Calculated properties

Within r2SCANh, MgAgF5 [C2/c] is found to have an average volume per atom of 13 Å³/atom. Within r²SCAN, FeSbTe [P2_1/c] is found to have an average volume per atom of 21 Å³/atom.